Computed values

compound  space group  method  result
BaCu$_{5}$Ga$_{7}$  Imm2, orthorhombic  DFT (r2SCAN)  imaginary part of the interband dielectric function at 0.5 eV 89; imaginary part of the interband dielectric function at 0.75 eV 59; imaginary part of the interband dielectric function at 1 eV 56; imaginary part of the interband dielectric function at 1.25 eV 48; imaginary part of the interband dielectric function at 1.5 eV 42; imaginary part of the interband dielectric function at 2 eV 30
AgMnO3  Cmmm  r2SCAN+U  imaginary part of the interband dielectric function at 3 eV 8.8; imaginary part of the interband dielectric function at 5 eV 5.4
HoPd₂Si  Pnma  DFT (r2SCAN)  imaginary part of the interband dielectric function at 0.5 eV 48; imaginary part of the interband dielectric function at 0.75 eV 35; imaginary part of the interband dielectric function at 1 eV 27; imaginary part of the interband dielectric function at 1.25 eV 27; imaginary part of the interband dielectric function at 1.5 eV 27; imaginary part of the interband dielectric function at 2 eV 23
Co$_{3}$NiRh$_{4}$  I4/mmm, tetragonal  DFT (r2SCAN)  imaginary part of the interband dielectric function at 3 eV 16; imaginary part of the interband dielectric function at 5 eV 5.3